We ran HSE06 on Y₄Bi₃As (Cmmm) and found that its calculated fundamental gap including spin–orbit effects is 0.00 eV.
When ordered BaPd₃Sn₀.₅Ge₀.₅ (C2/m) is calculated with r2SCAN, the enthalpy of formation is -0.6 eV/atom.
When CsFeS₂ (Immm) is calculated with r²SCAN+rVV10 shifted to the HSE06 gap, the calculated energy difference ΔE (absorption onset minus band gap) is 0.26 eV, the photon energy at which the direct absorption coefficient reaches 10 μm⁻¹ is 2.93 eV, the direct absorption coefficient at 589 nm is 0.00 per μm and the theoretical maximum power conversion efficiency of a 0.5 μm thick solar cell from direct absorption is 6.6 %.
When Sr8RhAgAu2 (P2/m) is calculated with r2SCAN, the (ρλ)_max (worst transport axis) is 48.4 ×10⁻¹⁶ Ω m².
When DyPdGe (Imm2) is calculated with r2SCAN, the germanium 4p occupation number per atom is 3.1 and the germanium 4p band centre (filled states only, Fermi level at zero) is -2.88 eV.
When TlLa₂CuS₄ (Cmcm) is calculated with r²SCAN+rVV10, the thallium 6s occupation number per atom is 1.9, the barycentre of the filled part of the Tl 6s band referenced to the valence band edge Ev is -4.47 eV, the thallium 6p occupation number per atom is 0.8, the lanthanum 5d occupation number per atom is 1.8, the lanthanum 4f occupation number per atom is 0.2 and the barycentre of the filled part of the La 4f band referenced to the valence band edge Ev is -1.81 eV.
When Au4InGaBi2 (P2/m) is calculated with r2SCAN, the plasma frequency is 7.62 eV, the root-mean-square Fermi velocity is 11.0 ×10⁵ m/s, the interconnect figure of merit ρλ is 9.82 ×10⁻¹⁶ Ω m², the plasma frequency along the direction where it is lowest is 7.09 eV, the ħω_p (max) is 8.28 eV and the ρ × λ (best axis) is 8.26 ×10⁻¹⁶ Ω m².
We ran HSE06 on C₁₆H₁₄CoN₄O₂S₂ (P1̄) and found that its calculated VBM–CBM gap is 2.8 eV.
We ran r2SCAN on EuSb₂O₆ (P3̄1m) and found that its atomic volume is 14 Å^3/atom.
When CaZnSn (P6₃mc) is calculated with r2SCAN, the plasma frequency is 1.65 eV, the root-mean-square Fermi velocity is 5.38 ×10⁵ m/s, the interconnect figure of merit ρλ is 103 ×10⁻¹⁶ Ω m², the plasma frequency along the direction where it is lowest is 1.29 eV, the ħω_p (max) is 1.80 eV and the ρ × λ (best axis) is 87.4 ×10⁻¹⁶ Ω m².
We ran r²SCAN+U on Sr₂NiF₆ (P4₂/mnm) and found that its effective mass of conduction electrons within the a–b plane is 20 m₀.
We ran r²SCAN+rVV10 on Sr₄SbAs₂ (I4̄2d) and found that its elastic shear modulus is 18.8 GPa, its modulus of elasticity is 48.5 GPa, its ν is 0.29, its density is 4.67 g/cm^3, its bulk modulus of elasticity is 39.0 GPa and its universal elastic anisotropy (AU) is 0.99.